Task: estimate the DFT-r2SCAN result for HgZr4N3 [P63/mmc, hexagonal] (non-spin-polarized).
Answer: volume per atom 15 Å³ per atom